Calculated properties

Within rev-vdW-DF2, an ordered monolayer of the amine C18H39N (R-NH2 → RNH2*, R = octadecyl) on clean Rh(111) (molecules packed at 5.36 per nm², 1 to a cell) (remark: this kind of calculation missed its lab check; such tilts were far too large) is found to have a chain tilt angle from the surface normal of 3 deg.

Within rev-vdW-DF2, an ordered monolayer of the sulfonic acid C18H38O3S (R-SO3H → RSO3* + ½ H2, R = octadecyl) on bare Ir(111) (5.24 molecules per nm², 1 per cell) (remark: this kind of calculation missed its lab check; such tilts were far too large) is found to have a chain tilt angle from the surface normal of 19 deg.